Task: estimate the r²SCAN+rVV10 result for a free-standing ZrO₂ slab (parent phase: tetragonal P42/nmc, orientation: (100), cation layers: 8) (indices for (a, b, c) = (3.6, 3.6, 5.2) Å, substitutional NH on O sites, 1 per 37 Å² on each side) (remark: not checked against measurements; it may have no barrier to the lower form; only metastable).
Answer: mean bond distance from surface O to its 3 nearest-neighbor cations 2.16 Å, average Bader charge of 3-fold coordinated surface O -1.33 e, mean d(M–OH) for surface OH bonded to 2 cations 2.30 Å and mean QTAIM charge of surface OH with 2 nearest-neighbour cations -0.74 e